Calculated properties

Within RPBE on r2SCAN geometries, vacancy-mediated migration of Cr in RuAl (ruthenium aluminide) (space group Pm-3m) (occupying the Al lattice site, associated with a missing Al atom) is found to have a μ(Cr) at the transition state of 0 Bohr magnetons.

Within PBEsol on r2SCAN geometries, Cr migration by the vacancy mechanism in W2C (space group P-31m) (on W's site, paired with a vacancy of W) is found to have a μ(Cr) at the transition state of 0 Bohr magnetons.

Within PBEsol on r2SCAN geometries, migration of the Cr interstitial in Ti$_2$AlN (titanium aluminum nitride) (space group P6$_3$/mmc) is found to have a μ(Cr) at the transition state of 1.99 Bohr magnetons.